Simulation summary

compound, symmetry, system, method, remark, result
HfSiO4, I41/amd, "Sc on Hf's site, charge +1, spin 1, about C1 symmetry, nucleus: O with 1 Si at 1.60 Å, 1 Hf at 2.19 Å and 1 Sc at 2.29 Å, 2.73 Å from the atom with the most spin", hybrid DFT (HSE06), "a lower, rearranged state exists", isotropic ¹⁷O hyperfine coupling a -5.38 MHz; axial ¹⁷O hyperfine coupling b (A∥ = a + 2b) -4.20 MHz; net spin on the atom (in its Voronoi cell) 0.085 electrons; net s spin on the atom (in its PAW sphere) 0.002 electrons; net p spin on the atom (in its PAW sphere) 0.077 electrons
N on O's site with added H near the interface of amorphous Al2O3 on amorphous InGaZnO4, -, 6.5 Å into the amorphous InGaZnO4 from interface 1, hybrid DFT (HSE06), one site in one model; the passivant doesn't stay bonded at the defect, "net spin moment (charge state +3) 1 μB; largest Hirshfeld spin of one atom, on N (charge state +3) 0.60 μB"
"Si(100)-(2×1), with one H on each dimer atom", -, "etch step (*Si)2(*SiH)Si• + NF3(g) → (*Si)2(*SiH)SiF + NF2(g) (the dangling bond taking F from NF3), 1.18 nm² cell", transition-state theory on HSE06-D3(BJ)//r2SCAN+rVV10 with a CCSD(T) cluster correction, this method missed its lab check on barriers; semilocal DFT tends to lower or remove radicals' barriers, "log10 of the rate of crossing the barrier in s⁻¹ (from the gas at 1 Torr, per free site, 25 °C) -1.4; log10 of the rate of crossing the barrier in s⁻¹ (from the gas at 1 Torr, per free site, 250 °C) 0.6; log10 of the rate of crossing the barrier in s⁻¹ (from the gas at 1 Torr, per free site, 600 °C) 1.9; log10 of the rate constant of crossing the barrier in s⁻¹ (from the adsorbed state, 25 °C) 7.5"
amorphous 2:3:1 indium-gallium-zinc oxide, -, "In atom (bonded to 5 O; 3.14 Å from the defect) at an O vacancy (charge +2; the missing O was bonded to 1 In and 2 Ga; nearest metals Ga at 2.2 Å, In at 2.2 Å, Ga at 2.8 Å, Zn at 3.0 Å and In at 3.1 Å)", DFT (r2SCAN), "not checked against measurements; a learned potential made the glass; without the cell's charged background, about 0.2 eV higher per unit of positive charge; with the core hole its sign may differ", initial-state In 1s binding-energy shift (relative to its element's mean in the defect-free film) 0.25 eV; initial-state In 1s binding-energy shift (relative to the same atom without the defect) -0.03 eV
"Ge(100)-p(2×2) (clean, buckled dimers)", -, "Al atom (in C2H6Al; bonded to 2 C, and to 2 Ge of the surface) of the adsorbed product of the step AlMe3 → AlMe2* + Me*, at a coverage of 0.78/nm²", HSE06 ΔSCF on r2SCAN+rVV10 geometries, not checked against measurements; the product may have lower forms, core-level Al 2p3/2 binding-energy shift (relative to Al bonded to 3 C in gaseous AlMe3) -2.13 eV
"cleavage of hydrogen from surface-bound CH₃NH, with CH₃N and H both staying adsorbed, on Ni₂Al₃(101̄1) terminated by aluminum", -, -, r2SCAN+rVV10//rev-vdW-DF2, not checked against measurements, reaction energy (each species adsorbed separately) -0.03 eV
intermediate in the aqueous oxidation of the Ge-Ge bond of GeH(OH)2-GeH3 (a cluster model of germanium) by H2O2 with F⁻, -, "3 further explicit waters, etchant at 1 mol/L, its parts already together, multistep oxidation; at this point: adduct", ωB97M-V/SMD//B3LYP-D4, -, Ge-Ge Wiberg bond order (bond to the leaving group) 0.92; intrinsic atomic orbital charge on the central Ge 1.02 e; intrinsic atomic orbital charge on the leaving Ge 0.24 e
"GaN(101̄0) with OH singly capping each uppermost Ga and H singly capping each uppermost N, 6.1 OH per nm² of which are substituted by F", -, cell area 0.99 nm², RPBE//r2SCAN+rVV10, -, shift of the vacuum level from the unmodified surface (against the potential deep in the slab) 1.47 eV